CoZrP2 in #129
functional: SevenNet-0 (machine-learned potential)
heat of formation: -1.0 eV per atom

ordered TiVSi1.5Ge0.5 in #6
functional: PET-OMat-S (machine-learned potential)
heat of formation: -0.5 eV per atom

Mg4HfTiO8 in C2/m
functional: DFT-PBEsol
heat of formation: -3.0 eV per atom

GeSb2S4, sheet
functional: PET-MAD-S 1.6 (machine-learned potential)
heat of formation: -0.2 eV per atom